{"formula": "zinc orthostannate", "sg": "P4122, No. 91", "case": "Cu_Sn defect", "xc": "DD-RSH-CAM", "remark": "this charge state isn't settled", "distance from the Cu atom to its nearest neighbour, O (charge -2) [Å]": 1.97, "displacement of the Cu atom from the lattice site (charge -2) [Å]": 0.04}